Ba2SeS (space group R-3m)
functional: r2SCAN+rVV10
volume: 34.3 Å³ per atom

FeRh6Ga5 (space group Cmmm), (010) surface
functional: RPBE
remark: on (010), next to Rh
barrier to splitting adsorbed H2 in RPBE: 0.08 eV
energy of H2's fragments side by side in RPBE: -0.14 eV

triclinic Cu<sub>7</sub>Zn<sub>4</sub>Si (space group P-1), H<sub>i</sub>
functional: DFT-r2SCAN
binding energy of one added H atom: -0.80 eV
volume that one added H atom takes up: 3.4 Å³
change of the cell's net moment with one H atom added: 0.00 μB

SmSb3Se6 (space group P21/m), (100) surface
functional: r2SCAN+rVV10
surface energy: 0.27 J/m²

tetragonal Zr<sub>2</sub>Si (dizirconium silicide) (space group I4/mcm), S<sub>i</sub>
functional: DFT-r2SCAN
binding energy of one added S atom: -0.24 eV
volume that one added S atom takes up: 19.1 Å³
change of the cell's net moment with one S atom added: 0.00 μB

triclinic Zr<sub>8</sub>Mo<sub>4</sub>SbO<sub>20</sub>(PO<sub>4</sub>)<sub>7</sub> (space group P1)
functional: DFT-HSE06
formation energy: -2.69 eV per atom

příbramite (copper antimony diselenide)
functional: derived from HSE06, and from the study of doping limits (r2SCAN+rVV10, against HSE06's band edges)
span between the two doping limits: 1.04 eV

monoclinic Hf<sub>2</sub>Cr<sub>2</sub>C<sub>3</sub> (space group C2/m)
functional: DFT-PBEsol
formation energy: -0.61 eV per atom

orthorhombic GdNiGa<sub>2</sub> (space group Cmmm)
functional: DFT-r2SCAN
shear modulus: 57 GPa
Young's modulus: 145 GPa

tetragonal BaCo<sub>2</sub>Ge<sub>2</sub> (space group I4/mmm)
functional: DFT-r2SCAN
formation energy: -0.33 eV per atom

orthorhombic YTe<sub>3</sub> (yttrium tritelluride) (space group Cmcm), (010)-oriented surface
functional: rev-vdW-DF2
work function: 5.01 eV

tetragonal CaSn<sub>4</sub>Te<sub>5</sub> (space group I4/mmm)
functional: r2SCAN+rVV10
shear modulus: 28 GPa
Young's modulus: 70 GPa